Calculated properties

Hf2Ti2CN (space group Pm) was studied in GGA-PBEsol, where its volume equals 14.0 Å³/atom.
Within r²SCAN, In2GaAsSb2 (space group P-4m2) (at 4 GPa) (remark: without LO-TO splitting) is found to have a highest phonon wavenumber at q = 0 (without LO–TO splitting) of 236 cm⁻¹.